Calculated properties

According to DFT (r2SCAN), a Ga atom (bonded to 4 O; to 5 O without the defect; 3.78 Å from the defect) at an O vacancy holding one H (charge -1; as H on metal; the missing O was bonded to 3 Ga and 1 Zn; nearest metals Ga at 1.6 Å, Ga at 1.7 Å, Ga at 2.3 Å, Zn at 2.6 Å and Ga at 3.4 Å) in amorphous Ga-Zn-O with Ga:Zn = 5:1 (remark: such values missed their lab check; a learned potential made the glass; metals trap two of the electrons) has a quadrupole interaction constant C_Q of the ⁷¹Ga nucleus of -20.8 MHz and an EFG tensor asymmetry of 0.52.
According to LAK on r²SCAN geometries, a Ga atom (bonded to 4 O; 3.22 Å from the defect) at interstitial H (charge +1; as a hydroxyl; nearest metals Ga at 2.4 Å, Ga at 2.6 Å, Zn at 2.6 Å, Ga at 2.6 Å and Zn at 3.2 Å) in amorphous Ga-Zn-O with Ga:Zn = 2:1 (remark: such values missed their lab check; a learned potential made the glass) has a quadrupole interaction constant C_Q of the ⁷¹Ga nucleus of -12.9 MHz.